First-principles data

Within TM, Ag₅Pt₃ [Cmmm, #65] (+2.25% shear strain between [100] and [010]) is found to have an electronic DOS in a window of about ±0.2 eV centered on the Fermi energy of 0.458 states/eV per atom. Within PBEsol, Zn₂Co₅Fe [I4/mmm, #139] is found to have a mean atomic volume of 11.1 Å3/atom.